Simulation summary

Task: estimate the r2SCAN with hybrid band edges result for GaN covered by a-AlTmO3 (remark: a learned potential made the glass; this method failed a lab check: barrier for electrons; 4f levels left out).
Answer: conduction-edge offset (barrier for electrons) 1.98 eV

Q: What does r2SCAN+rVV10 with HSE06 band edges give for Rh (001) on BeAl2O4 (100) (olivine type)?
A: The Schottky barrier to the conduction band is 5.37 eV.